Simulation summary

Q: What does MACE-MPA-0 (machine-learned potential) give for Cu2CdGeS2Te2 (P1)?
A: The volume is 25 Å³ per atom.

Q: What does DFT (PBEsol) give for a Nb-on-Ti substitution in MgTiTa2O8 (C2) (substituted fraction x = 1/4) (remark: doubtful: the moment doesn't fit the electron count, so bands are partly filled on this k-mesh)?
A: The net spin magnetization integrated over the cell is 0.624 μ_B and the largest local spin magnetic moment μ_spin is 0.132 μ_B.